Task: estimate the r2SCAN result for Ga3Nb2 (space group P4/m).
Answer: crystal density 8.08 g cm⁻³, energy relative to competing phases 65 meV/atom, cohesive energy (E_coh) 4.61 eV atom⁻¹ and DOS at E_F 0.47 per eV per atom

Task: estimate the r2SCAN+rVV10 result for the GaCdCuS3(011) surface (space group C2221).
Answer: ionization potential (IP) 5.52 eV